First-principles data

CaAu₂P₄ in I4/mmm, #139 by DFT-HSE06 => electronic density of states near the Fermi level (within about 0.2 eV) 0.221 states/eV per atom
Hf₃PtSe₈ in P3̄m1, #164 by r²SCAN+D3(BJ) => enthalpy of formation -1.27 eV atom⁻¹
HfPt₂S₆ in C2/m, #12 by HISS => theoretical electronic band gap 2.28 eV
Ti₆PtTe₂ in P6̄2m, #189 by PET-OMat-S (machine-learned potential) => bulk modulus K 119 GPa
NiAl₂ in P2₁/m, #11 by DFT-HSE06 => cell volume per atom 13.4 Å^3/atom
TiHf₂O₆ in P3̄1m, #162 by TM => cell volume per atom 11.5 Å^3/atom
Pd₂Ag₃ in C2/m, #12 by EAM (force field) => cell volume per atom 15.9 Å^3/atom
LiNi₂IO₆ in R3, #146 by DFT-r2SCAN (remark: doubtful) => hole eff. mass (directional harmonic avg.) 3.145 m_e
Ta₄GaSi in I422, #97 by DFT-PBEsol => basal-plane resistivity scaling figure of merit (ρ_0λ) 23.55 10⁻¹⁶ Ω m², product of resistivity and electron mean free path along the c direction 8.627 10⁻¹⁶ Ω m², Poisson's ratio from the Hill-averaged bulk and shear moduli 0.258, longitudinal acoustic velocity (polycrystalline average) 5.223 km/s, isotropic aggregate V_S 2.984 km/s, Debye characteristic temperature from elastic data 390.5 K
SrRu₂BGe₂ in P4/mmm, #123 by DFT-PBEsol (remark: without LO-TO splitting) => highest optical phonon frequency at Γ 548 cm-1
NaLiCd₃O₄ in Cm, #8 by DFT-r2SCAN => lowest q = 0 optical phonon frequency ν_opt (minus sign if imaginary) 60.69 cm-1
hafnium diselenide in Pbca, #61 by DFT-PBEsol => enthalpy of formation -1.19 eV atom⁻¹